First-principles data

Task: estimate the HSE06+D3 result for hauerite (MnS2) [Pa-3] (remark: D3 may have made this false).
Answer: compression modulus 73 GPa
When MnS2 (Pa-3) is measured, the bulk modulus is 76 GPa (hauerite, static compression).